First-principles data

PET-OMAD-S (machine-learned potential) predicts that WS3 (space group P4/nmm, #129) has an elastic constant C44 of 0.96 GPa and a Poisson's ratio (Hill average) of 0.279. PET-OMat-S (machine-learned potential) gives In3Al2BN6 (space group P31m, #157) an elastic constant C44 of 71.63 GPa, a Poisson's ratio (Hill average) of 0.287, a longitudinal speed of sound in a polycrystal of 6.913 km/s, a transverse speed of sound in a polycrystal of 3.776 km/s and an elastic Debye temperature of 543.1 K. PET-OMat-S (machine-learned potential) gives RuIrCo (space group P3m1) an elastic constant C44 of 138.1 GPa. PET-OMat-S+D3(BJ) (machine-learned potential) gives Sb2Te3 (space group R-3m) an elastic constant C44 of 22.50 GPa. MACE-MPA-0 (machine-learned potential) gives MgPbO3 (space group R3c, #161) an elastic constant C44 of 64.41 GPa, a Poisson's ratio (Hill average) of 0.276, a longitudinal speed of sound in a polycrystal of 5.293 km/s, a transverse speed of sound in a polycrystal of 2.943 km/s and an elastic Debye temperature of 420.5 K. PET-MAD-S 1.6 (machine-learned potential) predicts that ordered Ge2.5Sn0.5N4 (space group I-4, #82) has an elastic constant C44 of 137.7 GPa, a Poisson's ratio (Hill average) of 0.285, a Vickers hardness (empirical estimate) of 14.18 GPa, a longitudinal speed of sound in a polycrystal of 7.258 km/s, a transverse speed of sound in a polycrystal of 3.979 km/s and an elastic Debye temperature of 578.9 K. MACE-MPA-0 (machine-learned potential) predicts that RuMoCN (space group P-6m2, #187) has an elastic constant C44 of 49.79 GPa. PET-OMat-S (machine-learned potential) gives HfZrAs3Se (space group P4mm, #99) an elastic constant C44 of 56.31 GPa.